First-principles data

[r²SCAN] InGaN2 (R-3m, No. 166), at 3 gigapascals (remark: doubtful: the pseudopotential, basis or grid may have caused an error): lowest zone-centre optic mode frequency (negative when imaginary) = 146.3 cm-1
[r²SCAN] Ag2Cu2TiS4 (I-42m, No. 121): electron effective mass m* = 1.19 m₀
[OFR2] Al4Sb3As (Pm-3m) (remark: doubtful): DOS within ~0.4 eV of E_F = 0.469 states/eV per atom
[LDA] In2Al2PSb3 (P-4m2, No. 115): mean atomic volume = 28.6 Å³/atom
[HSE06] Ti2Cd (P63/mmc, No. 194): calculated bandgap energy = 0.00 eV
[PBEsol] Pb2Mg2SeSTe2 (Pm): bulk modulus = 48 GPa
[LDA] Y4HfZrZn6 (C2/m, No. 12) (remark: doubtful: it includes the strain energy of another functional's geometry): mixing energy relative to Y2ZrZn3 and Y2HfZn3 in the P-3m1 structure = -0.426 meV atom⁻¹
[DD-PBE0] Sr3Al2As4 (C2/c, No. 15), +1.5% biaxial strain in (100), no Poisson relaxation: calculated E_g^dir = 1.823 eV